First-principles data

crystal & space group & system & method & lattice parameter a [Å] & lattice parameter c [Å] & density [g cm⁻³] & mean NN distance [Å] & distance from zinc to the closest atom in its first coordination shell [Å] & maximum first-shell bond length around zinc [Å] \\
\hline
Au$_{2}$ZnSiS$_{4}$ & I-42m & at p = 6 GPa & r2SCAN & 5.142 & 11.59 & 6.674 & 2.225 & 2.298 & 2.298 \\